## NTiV (Cmmm)
GFN1-xTB (tight binding) results
mixing enthalpy with respect to P42/mnm Ti2N and P42/mnm V2N: -489.3 meV per atom